Simulation summary

DFT (r2SCAN) run on amorphous InGaZnO4 (a-InGaZnO4), O atom (bonded to 2 In and 1 Ga; 3.48 Å from the defect) at an O vacancy holding one H (charge -1; as H on metal; the missing O was bonded to 2 Ga and 1 Zn; nearest metals In at 2.0 Å, In at 2.1 Å, In at 2.4 Å, Ga at 2.8 Å and Ga at 3.5 Å) (remark: not checked against measurements; a learned potential made the glass; it may ionize in a larger cell; metals trap two of the electrons, and in HSE06 such forms are almost never as stable as charge +1; without the cell's charged background, about 0.2 eV higher per unit of positive charge; with the core hole its sign may differ) finished: initial-state oxygen 1s core-electron binding energy minus its mean value in the film without defects = -0.38 eV, ΔE_B(O 1s, initial state) with respect to the same site in the defect-free cell = -0.50 eV